Computed values

We ran harmonic transition-state theory on r2SCAN+rVV10//rev-vdW-DF2 on the reaction Ru(C2H5)Cp(CO)2* → Ru(C2H5)(CO)2* + (Cp)* on Ru(0001) precovered with 1.9 (Cp) per nm² (1.59 nm² surface supercell) (remark: the same calculation in rev-vdW-DF2 missed its lab check on clean surfaces' barriers; DFT didn't follow the whole path; may be too fast, as any rise to the separated fragments isn't counted) and found that its log10 of the forward rate constant in s⁻¹ at 200 °C is 4.6, its log10 of the forward rate constant in s⁻¹ at 300 °C is 6.0, its log10 of the forward rate constant in s⁻¹ at 400 °C is 7.1 and its log10 of the reactive sticking coefficient at 300 °C, neglecting site blocking by the layer is 0.0.
When the reaction SiCl* + H* → HCl* + Si* on Ni-terminated δ-Ni2Si(100) (axes b < a < c) precovered with 15.3 Si per nm² (1.05 nm² surface supercell) is calculated with harmonic transition-state theory on RPBE//rev-vdW-DF2 (remark: the surface itself rearranges; the barrier may be too high, as the path starts above the reactants' lowest state), the lg(kf/s⁻¹) at 200 °C, site-normalised, unit coverages is -3.8, the lg(kf/s⁻¹) at 300 °C, site-normalised, unit coverages is -0.8 and the lg(kf/s⁻¹) at 400 °C, site-normalised, unit coverages is 1.3.
When the dissociation of adsorbed Ir(CH2CHCH2)(CO)3 to adsorbed Ir(CH2CHCH2)(CO)2 and CO on the Ir(111) surface with CH2CHCH2 preadsorbed at a coverage of 3.1 nm⁻² (1.61 nm² surface supercell) is calculated with harmonic transition-state theory on r2SCAN+rVV10//rev-vdW-DF2 (remark: the same calculation in rev-vdW-DF2 missed its lab check on clean surfaces' barriers; a bond is so stretched that an adsorbate may be little more than its pieces; a ligand is bound by another atom than usual; may be too fast, as any rise to the separated fragments isn't counted), the log10 of the forward rate constant in s⁻¹ at 200 °C is 11.8, the log10 of the forward rate constant in s⁻¹ at 300 °C is 12.0 and the log10 of the forward rate constant in s⁻¹ at 400 °C is 12.2.
We ran harmonic transition-state theory on RPBE//rev-vdW-DF2 on the reaction Si2H6* → 2 SiH3* on Ni/Si-terminated NiSi(010) (axes b < a < c) (remark: an adsorbate has partly split) and found that its log10 of the forward rate constant in s⁻¹ at 200 °C is 9.3, its log10 of the forward rate constant in s⁻¹ at 300 °C is 10.0 and its log10 of the forward rate constant in s⁻¹ at 400 °C is 10.4.
We ran harmonic transition-state theory on optB88-vdW//rev-vdW-DF2 on the step W(CH3)6* + H* -> W(CH3)5* + CH4* on Si-terminated tetragonal WSi2(112) at 7.2 H per nm² precoverage (1.24 nm² surface supercell) (remark: the same calculation in rev-vdW-DF2 missed its lab check on clean surfaces' barriers; the layer rearranges into a higher form than its reference, and a lower one may exist; may be too fast, as any rise to the separated fragments isn't counted) and found that its lg(kf/s⁻¹) at 200 °C, site-normalised, unit coverages is 6.8, its lg(kf/s⁻¹) at 300 °C, site-normalised, unit coverages is 7.8 and its lg(kf/s⁻¹) at 400 °C, site-normalised, unit coverages is 8.5.
We ran harmonic transition-state theory on optB88-vdW//rev-vdW-DF2 on the reaction Al(CH3)2Cl* → Al(CH3)2* + Cl* on Al-terminated Al3Ta(110) precovered with 17.9 Ta per nm² (1.4 nm² cell) (remark: the same calculation in rev-vdW-DF2 missed its lab check on clean surfaces' barriers; a bond is so stretched that an adsorbate may be little more than its pieces; an adsorbed state may be short-lived; it may split as it lands; no saddle was found on the path; may be too fast, as any rise to the separated fragments isn't counted) and found that its log10 of the forward rate constant in s⁻¹ at 200 °C is 10.6, its log10 of the forward rate constant in s⁻¹ at 300 °C is 11.2 and its log10 of the forward rate constant in s⁻¹ at 400 °C is 11.6.
We ran harmonic transition-state theory on optB88-vdW//rev-vdW-DF2 on AlCl2* → AlCl* + Cl* on Al/Cu-terminated η2-CuAl(001) (axes b < c < a) (remark: the same calculation in rev-vdW-DF2 missed its lab check on barriers) and found that its log10 of the forward rate constant in s⁻¹ at 200 °C is 10.1, its log10 of the forward rate constant in s⁻¹ at 300 °C is 10.6, its log10 of the forward rate constant in s⁻¹ at 400 °C is 11.1 and its log10(k_rev/s⁻¹) at 300 °C, per site at unit coverages is 9.5.
We ran harmonic transition-state theory on r2SCAN+rVV10//rev-vdW-DF2 on the surface reaction Al(CH3)2(ads) + RhCl(CO)2(ads) → Al(CH3)2Cl(ads) + Rh(CO)2(ads) on Rh(211) (remark: the same calculation in rev-vdW-DF2 missed its lab check on barriers; the slab's lower magnetic state isn't used; further bonds break past the saddle) and found that its lg(kf/s⁻¹) at 200 °C, site-normalised, unit coverages is 9.5, its lg(kf/s⁻¹) at 300 °C, site-normalised, unit coverages is 10.0, its lg(kf/s⁻¹) at 400 °C, site-normalised, unit coverages is 10.3 and its log10(k_rev/s⁻¹) at 300 °C, per site at unit coverages is 10.5.